{"formula": "CaIn2P2", "sg": "P63/mmc", "xc": "r2SCAN", "computed lowest direct bandgap [eV]": 1.05}
{"formula": "orthorhombic manganese gallium arsenide MnGa₂As₃", "sg": "Imm2", "xc": "r2SCAN", "maximum local moment m_max [μB]": 3.89, "net magnetization [T]": 0.34, "spin polarization ratio at the Fermi energy (absolute value) [%]": 100, "ferromagnetic stabilization energy relative to the lowest competing magnetic order [meV per magnetic atom]": 56}
{"formula": "tetragonal potassium magnesium arsenide KMgAs", "sg": "P4/nmm", "xc": "r2SCAN", "atomic volume [Å^3/atom]": 26.8}
{"formula": "monoclinic FeVSiO₄", "sg": "C2/c", "xc": "r²SCAN+U", "maximum local moment m_max [μB]": 3.44, "net magnetization [T]": 0.00, "ferromagnetic stabilization energy relative to the lowest competing magnetic order [meV per magnetic atom]": -141}